Computed values

Formula  System  Functional  Remark  ¹¹⁵In nuclear quadrupole coupling constant (C_Q) [MHz]
amorphous In2O3  In atom (bonded to 6 O at 2.04 to 2.41 Å), defect-free, quenched sample 5  HSE06 on r²SCAN geometries  such values missed their lab check, which had only other elements; a learned potential made the glass  -275